rev-vdW-DF2 gives substitutional Zn at a lattice site 2.3 Å below the stepped Mo(321) surface (remark: this method missed its lab check on pure metals) a substitution energy of Zn for Mo relative to bulk Zn and bulk Mo of 0.67 eV and an energy change on moving the impurity to this site from an equivalent site 4.0 Å below the surface of 0.12 eV.

PBEsol on r2SCAN+rVV10 geometries predicts that a free-standing (110) film of 8 cation layers cut from polar orthorhombic (Pca21) ZrO2 (polar axis c, with 3 H2O taken up on each face per 37 Å² cell) (remark: not checked against measurements; sensitive to the arrangement of H) has an abs(E_vac(top face) − E_vac(bottom face)) of 0.01 eV.